First-principles data

According to LDA, a neutral Ca interstitial in Ca3IrSn3 [P-1] (28-atom cell) has an average DOS within approximately ±0.4 eV of the Fermi level of 0.414 states/eV per atom.
According to PBEsol, neutral V(Sc) (16-fold site) in Sc3Ni7B2 [C2/m, No. 12] (simulation box of 36 atoms) has an average DOS within approximately ±0.4 eV of the Fermi level of 0.535 states/eV per atom.
According to PBEsol, Se(P) in Nb2PN [P6_3/mmc, No. 194] (12.5% Se doping) has an average DOS within approximately ±0.4 eV of the Fermi level of 0.526 states/eV per atom.
At the HSE06 level, Pt(Ge) in Mn3Ge [Pm-3m, No. 221] (1-in-8 replacement) shows an average DOS within approximately ±0.4 eV of the Fermi level of 0.406 states/eV per atom, a near-E_F spin polarization of -40.18 %, a net magnetic moment of the simulation cell (spin only) of 79.25 μ_B and a highest spin magnetic moment among all atomic sites of 3.502 μ_B.
According to TM, H(O) in corundum-type V2O3 [R-3c, No. 167] (8.33% H doping) has an average DOS within approximately ±0.4 eV of the Fermi level of 0.563 states/eV per atom, a near-E_F spin polarization of 68.49 %, a net magnetic moment of the simulation cell (spin only) of 17 μ_B and a highest spin magnetic moment among all atomic sites of 2.033 μ_B.
At the HSE06 level, neutral B(i) in RuIr6Ga [P4/mmm, No. 123] (simulation box of 32 atoms) shows an average DOS within approximately ±0.4 eV of the Fermi level of 0.422 states/eV per atom.
At the r2SCAN-L level, Sc5Pd4Au [P4/mmm, No. 123] shows an average DOS within approximately ±0.4 eV of the Fermi level of 0.744 states/eV per atom.
At the BLYP level, Hf(In) in InBi [P4/nmm, No. 129] (1-in-16 replacement) shows an average DOS within approximately ±0.4 eV of the Fermi level of 0.326 states/eV per atom.
According to SOGGA, Ta(Ti) (next to 2 Al and 10 Ti) in Ti8Al [I4/mmm, No. 139] (1-in-24 replacement) has an average DOS within approximately ±0.4 eV of the Fermi level of 1.348 states/eV per atom.
According to optB88-vdW, V6RhCu [Pm-3, No. 200] has an average DOS within approximately ±0.4 eV of the Fermi level of 1.090 states/eV per atom.
According to r2SCAN, a vanadium dopant on a molybdenum site (site 4 of 5) in ordered TaW0.5Mo2.5N4 [P3m1, No. 156] (20% V doping) has an average DOS within approximately ±0.4 eV of the Fermi level of 0.329 states/eV per atom.
At the LAK level, Pd5Au2Al [I4/mmm] shows an average DOS within approximately ±0.4 eV of the Fermi level of 0.633 states/eV per atom.
At the HSE06 level, neutral V(Bi) (6-fold site) in Li4Ba3Bi4 [C2/m, No. 12] (simulation box of 33 atoms) shows an average DOS within approximately ±0.4 eV of the Fermi level of 0.133 states/eV per atom.
According to optB88-vdW, neutral Y(i) in Y2RuPt3Ga4 [P-4m2, No. 115] (simulation box of 30 atoms) has an average DOS within approximately ±0.4 eV of the Fermi level of 0.452 states/eV per atom.
At the PBEsol level, Re(Mn) in MnB [Cmcm, No. 63] (1-in-12 replacement) shows an average DOS within approximately ±0.4 eV of the Fermi level of 0.646 states/eV per atom, a near-E_F spin polarization of 18.62 %, a net magnetic moment of the simulation cell (spin only) of 17.97 μ_B and a highest spin magnetic moment among all atomic sites of 1.781 μ_B.
At the r2SCAN+D4 level, CaAg3Ga2 [P6/mmm] shows an average DOS within approximately ±0.4 eV of the Fermi level of 0.369 states/eV per atom.